r2SCAN predicts that Sc2TiPt9 (P4/mmm) has a Pt–Pt nearest-neighbor distance of 2.75 Å, a shortest Ti–Pt bond length of 2.75 Å and a shortest Sc–Pt bond length of 2.80 Å.
r2SCAN+rVV10 gives Fr2SeO3 (P-3m1) a shortest O–Se bond length of 1.70 Å and a shortest Fr–O bond length of 2.96 Å.